Calculated properties

Q: What does MACE-MPA-0 (machine-learned potential) give for the (110) surface of FeNi2Zn (space group Pmmm) (8.1 Å film)?
A: The surface energy γ is 1.63 J/m^2.

Task: estimate the DFT (LDA) result for a (100) slab of RhAuPb$_4$ (space group I422) (7.0 Å film) (remark: doubtful: it includes the strain energy of another functional's geometry).
Answer: surface energy γ 0.72 J/m^2

Task: estimate the PET-OMAD-S (machine-learned potential) result for the (110) surface of HfSnS4 (space group Imma) (7.8 Å film).
Answer: surface energy γ 0.46 J/m^2

Q: What does PBE+D4 give for a (110) slab of In$_2$O$_3$ (space group C2/m) (12.7 Å film) (remark: doubtful: it includes the strain energy of another functional's geometry)?
A: The surface energy γ is 1.48 J/m^2.

Q: What does optB88-vdW give for a (111) slab of W$_3$Ni (space group Pm-3m) (8.9 Å film) (remark: doubtful: it includes the strain energy of another functional's geometry)?
A: The surface energy γ is 2.95 J/m^2.

In experiments on InAs (F-43m), the surface energy is 0.43 J/m² (single crystal, (110) face, indentation).
Task: estimate the DFT-PBE result for a (10-10) slab of wurtzite InAs (15.1 Å film).
Answer: surface energy γ 0.38 J/m^2

Task: estimate the DFT-PBEsol result for the (001) surface of PbHfO3 (space group Pnma) (8.7 Å film).
Answer: surface energy γ 1.22 J/m^2

Task: estimate the PET-OMat-S (machine-learned potential) result for a (110) slab of L10 NiPt (space group P4/mmm) (17.1 Å film).
Answer: surface energy γ 2.13 J/m^2

Task: estimate the DFT-r2SCAN result for the (11-20) surface of Al2CS (space group R3m) (6.9 Å film).
Answer: surface energy γ 1.31 J/m^2

Q: What does PET-OMAD-S (machine-learned potential) give for a (11-20) slab of GaAl$_4$PAs$_4$ (space group R3m) (4.0 Å film)?
A: The surface energy γ is 0.68 J/m^2.

Task: estimate the DFT-PBEsol result for the (010) surface of HfZrO4 (space group P21/m) (3.6 Å film).
Answer: surface energy γ 0.99 J/m^2

Q: What does DFT (LDA) give for a (11-20) slab of CuPt-ordered InGaSb$_2$ (8.9 Å film)?
A: The surface energy γ is 0.54 J/m^2.

Q: What does WC give for a (11-20) slab of Y$_2$CoAgSb$_2$ (space group R3m) (4.6 Å film) (remark: doubtful: it includes the strain energy of another functional's geometry)?
A: The surface energy γ is 1.23 J/m^2.

Task: estimate the r²SCAN+rVV10 result for a (010) slab of ScAlN$_2$ (space group Pna2$_1$) (13.7 Å film).
Answer: surface energy γ 2.09 J/m^2

Task: estimate the DFT-PBE result for a (001) slab of GeSiO$_4$ (space group P2$_1$/c) (9.4 Å film).
Answer: surface energy γ 1.44 J/m^2

Q: What does SevenNet-0 (machine-learned potential) give for a (110) slab of NbP (space group I4$_1$md) (4.7 Å film)?
A: The surface energy γ is 1.61 J/m^2.